[r²SCAN+rVV10] AgAsS2 (R-3): energy of formation = -0.18 eV/atom